Simulation summary

Within r²SCAN+rVV10//rev-vdW-DF2, ScCp adsorbed on Al/Sc-terminated Al3Sc(111) precovered with 6.9 Sc per nm² (1.16 nm² cell) (remark: the same calculation in rev-vdW-DF2 missed its lab check on clean surfaces) is found to have a reaction energy of formation from solid scandium, gaseous CH4 and gaseous H2 of 3.26 eV and a change in E_ads with respect to the pristine surface (positive = less strongly bound) of -0.80 eV.

Within r²SCAN+rVV10//rev-vdW-DF2, adsorbed Si on SiCl-precovered (3.8 nm⁻²) Ni-terminated δ-Ni2Si(100) (cell axes ordered b < a < c) (1.05 nm² cell) (remark: the same calculation in rev-vdW-DF2 missed its lab check on clean surfaces) is found to have an E_f (vs. SiH4(g), H2(g)) of -0.64 eV.

the CH2C(O)CHC(CH2)O/Ir(100) adsorption system was studied in rev-vdW-DF2 (remark: this method missed its lab check), where its formation energy referenced to gas-phase CH4, H2O and H2 equals 3.82 eV.

an O vacancy near the interface of SiO2 on polar Al0.25Ga0.75N surfaces (5.6 Å into the amorphous SiO2 from interface 1, the metal face, (0001), of Al0.25Ga0.75N against SiO2, at a site bonded to 2 Si, Fermi level at the VBM of Al0.25Ga0.75N, against O2 molecules) was studied in HSE06 (remark: one site in one model; not checked against measurements), where its formation energy of the 0 charge state equals 6.31 eV.